Calculated properties

crystal & space group & case & method & remark & result \\
\hline
trigonal MgMn$_{2}$O$_{8}$ & P$\bar{3}$m1 & isolated sheet, 3 layers thick & rVV10 & - & CBM depth below vacuum 6.91 eV \\
monoclinic Pd$_{7}$Al$_{3}$(110) surface & C2/m & 7.7 Å thick film & HSE06 & - & theoretical bandgap 0.00 eV \\
Sc5Pd4Zn & P4/mmm & (110) surface, 9.2 Å film & r²SCAN+rVV10 & doubtful & DOS near E$_{F}$ (about ±0.2 eV) 0.609 states/eV per atom \\
tetragonal CaSc$_{2}$Pt$_{3}$ & P4/mmm & $\mathrm{Ag_{Pt}}$ (14-fold site), 1 of 12 replaced & PBEsol & - & DOS near E$_{F}$ (about ±0.4 eV) 0.522 states/eV per atom \\
monoclinic Cd$_{5}$S$_{2}$SeTe$_{2}$(010) surface & Cm & 6.5 Å thick film & HSE06 & - & ionization potential 6.02 eV \\
monoclinic Pd$_{2}$Au$_{6}$Al(110) surface & C2/m & 11.6 Å thick film & HSE06 & - & DOS near E$_{F}$ (about ±0.2 eV) 0.278 states/eV per atom \\
monoclinic Zr$_{5}$Ru(100) surface & C2/m & 10.2 Å thick film & HSE06 & - & theoretical bandgap 0.00 eV \\
tetragonal Nb$_{5}$W$_{2}$(100) surface & I4/mmm & 8.0 Å thick film & r²SCAN & - & WF 3.75 eV \\
triclinic Co$_{4}$CuAg$_{5}$Al$_{4}$ & P$\bar{1}$ & - & EAM (force field) & - & compression modulus 129 GPa \\
La2CrO6 & C2/c & (001) surface, 4.0 Å film & r²SCAN+rVV10 & - & ionization potential 5.55 eV \\
monoclinic Y$_{2}$Pt$_{6}$Al(001) surface & C2/m & 18.0 Å thick film & r²SCAN+SOC & - & DOS near E$_{F}$ (about ±0.2 eV) 0.439 states/eV per atom \\
trigonal TiCrN$_{2}$ & P$\bar{3}$m1 & $\mathrm{Mn_{Cr}}$ (site 1 of 2), 1 of 12 replaced & HSE06 & not the ground state & DOS near E$_{F}$ (about ±0.4 eV) 0.175 states/eV per atom; spin polarisation near the Fermi level -22.02 %; total magnetic moment per cell 34.63 μB; largest local spin magnetic moment μ$_{spin}$ 4.167 μB \\
cubic MoNi$_{5}$ & F$\bar{4}$3m & vanadium replacing Mo, V doping level: 12.5% & r²SCAN & - & a-axis lattice constant 6.464 Å; ⟨d$_{NN}$⟩ (dopant site, 16-fold coordination) 2.704 Å; atomic volume change ΔΩ/Ω$_{0}$ -0.261 % \\
La4Bi3Te & I4/mmm & - & MACE-MPA-0 (machine-learned potential) & - & Hill shear modulus 27.84 GPa; Young's modulus (Voigt–Reuss–Hill average) 70.21 GPa; C11 117.3 GPa; C12 15.03 GPa; C13 14.83 GPa; C33 116.8 GPa \\
orthorhombic SnGeTe$_{2}$(100) surface & Fdd2 & 10.8 Å thick film & LDA & doubtful: it includes the strain energy of another functional's geometry & surface energy per unit area 0.49 J/m2 \\
trigonal Cs$_{2}$LiMnH$_{6}$ & P$\bar{3}$ & neutral $\mathrm{He_{i}}$, 30 atoms per supercell & r²SCAN & - & displacement d$_{max}$ of the most displaced host atom 0.311 Å \\